First-principles data

a free-standing (001) film of 8 cation layers cut from non-polar orthorhombic (Pbcn) HfO2, indexed on a 4.9 × 5.7 × 5.2 Å cell, bare by one-shot HSE06 on r2SCAN+rVV10 orbitals and geometries (remark: not checked against measurements; the k-mesh can miss a band edge) → ionisation energy I (mean of top and bottom faces) 7.61 eV, electron affinity referenced to the mean vacuum level of the two surfaces 2.36 eV, calculated bandgap (counting any surface states) 5.25 eV
SiClI2_ads → SiClI_ads + I_ads on silicon-terminated CoSi2(111) by rev-vdW-DF2 (remark: not checked against measurements) → ΔE of reaction with adsorbates at infinite separation -0.40 eV
Rh(CH2CHCH2)(CH2CHCH)(a) → Rh(CH2CHCH2)(a) + CH2CHCH(a) on the rhodium (211) surface by harmonic transition-state theory on r2SCAN+rVV10//rev-vdW-DF2 (remark: the same calculation in rev-vdW-DF2 missed its lab check on barriers; the saddle has no imaginary mode on a rigid slab; the slab's lower magnetic state isn't used) → log10 of the forward rate constant in s⁻¹ at 200 °C 9.5, log10 of the forward rate constant in s⁻¹ at 300 °C 10.0, log10 of the forward rate constant in s⁻¹ at 400 °C 10.4, 300 °C reverse rate constant per site at unit coverages, log10(k/s⁻¹) 9.5
amorphous oxide of Ga and Zn in the atomic ratio 2:1, O atom (bonded to 2 Ga and 1 Zn; 2.45 Å from the defect) at an O vacancy holding one H (charge -1; as H on metal; the missing O was bonded to 2 Ga and 2 Zn; nearest metals Ga at 1.1 Å, Ga at 1.7 Å, Zn at 2.5 Å, Ga at 3.2 Å and Zn at 3.4 Å) by HSE06 on r2SCAN geometries (remark: such values missed their lab check; a learned potential made the glass; metals trap two of the electrons, and in HSE06 such forms are almost never as stable as charge +1; includes a lasting rearrangement of the glass) → ¹⁷O quadrupolar coupling constant C_Q 5.12 MHz